- amorphous InGaZnO4 of low density (5.24 g/cm³), O atom (bonded to 2 Ga and 1 Zn; 2.94 Å from the defect) at an O vacancy holding one H (charge -1; as H on metal; the missing O was bonded to 2 Ga and 1 Zn; nearest metals Ga at 1.8 Å, Zn at 2.0 Å, Ga at 2.8 Å, Zn at 3.1 Å and Zn at 3.6 Å): r2SCAN (remark: not checked against measurements; a learned potential made the glass; it may ionize in a larger cell; metals trap two of the electrons, and in HSE06 such forms are almost never as stable as charge +1; without the cell's charged background, about 0.2 eV higher per unit of positive charge; with the core hole its sign may differ) O 1s BE shift (initial state only) vs. mean O BE of the defect-free film -0.06 eV, initial-state oxygen 1s core-electron binding energy minus that of the same atom without the defect -0.05 eV